Simulation summary

bare Cu(100), reaction Ru(EtCp)2 → C14H17Ru* + H* (by C-H scission; Ru(EtCp)2 = bis(ethylcyclopentadienyl)ruthenium) at a full inhibitor layer of aniline (bound by aniline → C6H6N* + ½ H2; 3.9 per nm²), 1.01 nm² cell
functional: r²SCAN+rVV10
remark: not checked against measurements
transition-state energy relative to the separated reactants: 2.04 eV
transition-state energy difference between the inhibited and uninhibited surfaces (inhibited − uninhibited, each at its best site): 2.16 eV
reaction energy before product desorption, relative to the separated reactants: 1.56 eV